{"compound": "NbAu4", "space_group": "No. 87", "method": "HISS", "lowest optical phonon at the zone centre (negative if imaginary) [cm⁻¹]": 85.60}
{"compound": "Bi2Te3-type indium(III) telluride", "system": "+1.5% [11-20] uniaxial strain", "experimental value": "unstrained In2Te3 (sphalerite, high-temperature, F-43m): band gap 1.0 eV (298 K, approximate)", "method": "HSE06+D3(BJ)", "computed band gap [eV]": 0.0}
{"compound": "BAlAs2", "space_group": "Pmm2", "system": "-1.5% biaxial strain in the (001) plane", "method": "DFT (LDA)", "volume [Å³/atom]": 17}
{"compound": "KAgC2", "space_group": "No. 123", "method": "HISS", "lowest optical phonon at the zone centre (negative if imaginary) [cm⁻¹]": 69.18}